First-principles data

r2SCAN predicts that Mg2PtIn(11-20) (P6_3/mmc, hexagonal) has a WF of 4.31 eV.
HSE06 gives Cu7ZnTa7TcN16 (C2/m, monoclinic) a computed band gap of 1.40 eV.
HSE06 gives Mg2NbN3 (P21/c) a computed minimum vertical gap between the valence and conduction bands of 2.22 eV and a computed band gap including spin-orbit coupling of 2.22 eV.
r²SCAN+rVV10 predicts that RbKCuVSe4 (F222, orthorhombic) has a formation energy from the elements of -1.05 eV atom⁻¹.
RPA on RPBE's orbitals, for r²SCAN's lowest face predicts that NiAlGe (F-43m, cubic) has a surface formation energy calculated within the random-phase approximation (RPA) of 1.55 J/m^2.
r2SCAN gives wurtz-stannite Li2CdSnS4 a mass density of 3.39 g/cm^3, an energy relative to the most stable decomposition products of -11 meV atom⁻¹ and an E_coh of 3.43 eV atom⁻¹.
r2SCAN predicts that BiTaO3 (Fd-3m, cubic) has a total magnetic moment per atom of 0.00 Bohr magnetons per atom.
HSE06 gives GaAlTe2 (Cm, monoclinic) a computed band gap of 1.90 eV.
HSE06 gives In3AsTe3 (Cm, monoclinic) a computed band gap of 0.45 eV.
r2SCAN predicts that Be5Sb2Te4 (I4_1/amd, tetragonal) has a mass density of 5.10 g/cm^3, an energy relative to the most stable decomposition products of 19 meV atom⁻¹ and an E_coh of 3.34 eV atom⁻¹.
r2SCAN predicts that IrMo2O6 (P4_2/mnm, tetragonal) has a maximum on-site magnetic moment of 0.29 μB, a saturation magnetization of 0.12 T, a magnitude of the spin polarization at the Fermi level of 96 % and an energy change from FM to the most stable non-FM ordering of 5.7 meV per magnetic atom.
r2SCAN predicts that the (0 0 1) surface of potassium ditungstate (K2W2O7) (Cmce, orthorhombic) has an IP of 6.92 eV.
r2SCAN predicts that Mg3Ni4P4 (Immm) has a bulk elastic modulus of 139 GPa.
r²SCAN+rVV10 gives rhombohedral Bi2Se3 (R-3m) a mass density of 7.48 g/cm^3, an energy relative to the most stable decomposition products of -72 meV atom⁻¹ and an E_coh of 3.08 eV atom⁻¹. When Bi2Se3 (R-3m) is measured, the density is 7.5 g/cm³ (hexagonal, 298 K) and the cohesive energy is 2.62 eV per atom (heats of formation).
the study of adsorption in HSE06+D4 (starting from r²SCAN's structures) gives ZnAlCrSe4(1 1 0) (Imma, orthorhombic) (slab: large) an E_ads of CO (HSE06+D4) of -0.91 eV.
r2SCAN gives Sc4AsSe3 (P-3m1) a mean atomic volume of 20.5 Å3/atom.
HSE06+D3 gives rock-salt calcium sulfide a computed band gap of 3.29 eV. In experiments on CaS (Fm-3m), the band gap is 4.4 eV (indirect).
r2SCAN gives Mn4SiSe8 (F-43m, cubic) a mass density of 5.15 g/cm^3, an E_coh of 3.55 eV atom⁻¹ and a density of states at the Fermi energy of 0.44 per eV per atom.
PBEsol predicts that Hf32CuC28S8 (P3m1) has a mean atomic volume of 13.6 Å3/atom.
r2SCAN predicts that Cs2TiW2TeO12(0 1 1) (C2/m, monoclinic) has a surface formation energy of 0.68 J/m^2.
r2SCAN gives LaFeSi2 (Cmcm, orthorhombic) a formation energy from the elements of -0.58 eV atom⁻¹.
r2SCAN predicts that Ca2Re3O12 (C2/c, monoclinic) has a formation energy from the elements of -2.20 eV atom⁻¹.
r2SCAN predicts that Ir3PtZnGa3(1 0 4) (P4mm, tetragonal) has a surface formation energy of 1.35 J/m^2.
r²SCAN+rVV10 gives BiTi6S13Cl(0001) (R3, rhombohedral) a surface formation energy of 0.18 J/m^2.